Calculated properties

inverse spinel Zn2SnO4 (space group P4122, #91), phosphorus-on-tin substitution (PSn) | r2SCAN | nearest-neighbour P–O distance, charge state +1: 1.71 Å | displacement of P from the lattice site in charge state +1: 0.05 Å